reaction TaCpN* + H* → TaN* + CpH* on N-terminated ε-TaN(10-11)
functional: rev-vdW-DF2
remark: the saddle is only one stage's, and another may be higher; DFT didn't follow the whole path
Ta-C distance in the transition state (breaking bond): 4.03 Å
C-H distance in the transition state (forming bond): 1.10 Å
magnitude of the transition state's imaginary frequency (rigid slab): 37 cm-1
net Bader charge on the adsorbate in the transition state: -0.46 e
zero-point correction to the forward barrier: 0.04 eV